Computed values

Compound  Symmetry  Method  Result
CH7P7Se4  Pc, No. 7  HSE06+D3(BJ)  calculated energy gap 1.49 eV
CoCl3  C2/m  rev-vdW-DF2  onset energy of strong light absorption (abs. coeff. 10/μm) 1.355 eV; reflectivity at 589 nm 19.59 %; n(589 nm) 2.361; Im(ñ) at 589 nm 0.670; n(193 nm) 0.663; Im(ñ) at 193 nm 0.233